Q: What does ωB97M-V/SMD//B3LYP-D4 give for the aqueous cleavage of the Si-O bond of SiF3-OPO(OH)2 (a cluster model of phosphosilicate glass) by water (3 further explicit waters, in pure water, associative path) (remark: this method missed its lab check)?
A: The free energy of activation ΔG_act (25 °C, max. rise from reactants or any prior minimum) is 20.9 kJ mol⁻¹ and the log10(k_Eyring/s⁻¹) per bond at 25 °C in pure water is 9.1.

Q: What does r²SCAN-D4/SMD//B3LYP-D4 with no outer waters give for the aqueous conversion of [La(NO3)(OH)(H2O)6]⁺ (distorted dodecahedral, singlet, ligand bound by 1 O) to [La(NO3)(OH)(H2O)4]⁺ (pentagonal bipyramidal, singlet, ligand bound by 2 O) (balanced by liquid water; ligand, in any protonation state: nitrate) (remark: not checked against measurements)?
A: The ΔG°(25 °C) is -3.0 kJ mol⁻¹.